| Compound | Symmetry | Functional | Static permittivity |
|---|---|---|---|
| SrO$_{2}$ (strontium peroxide) | Cmcm | DFT (PBEsol) | 7.0 |